## As2S2.625O0.375 [P21/c, no. 14], random solid solution
r2SCAN+rVV10 results
mean atomic volume: 25 Å3/atom